DFT results

Mg14CoAlO16 (P4/mmm, No. 123)
functional: r2SCAN+U
m_e* (DOS): 0.36 m0
electron effective density of states (Nc) at 300 K: 5.5e+18 cm⁻³
spacing of the two lowest conduction bands in the spin channel of the CBM: 2.60 eV
m_h: 7.3 m0
density of states effective mass of holes: 14 m0
N_V (300 K): 1.4e+21 cm⁻³